Computed values

- amorphous HfO2 bearing 6.7 fluorine atoms per square nanometer, surface Hf atom (bonded to 5 O and F, and to Ru of the adsorbate; 3.3 Å below the adsorbate-free surface's top heavy atom) beside intact adsorbed RuCp2, coverage = 0.84/nm2: PBEsol ΔSCF on r2SCAN+rVV10 geometries (remark: its lab check passed, but had no case like this; one small patch, and a learned potential made the glass; the surface is metastable, as it has a lower form; its calibration, in a metal, may not carry over; less sure for a transition metal in a compound) core-level Hf 4f7/2 binding energy (from the vacuum level of the adsorbate-free surface, calibrated to one measured line) 22.19 eV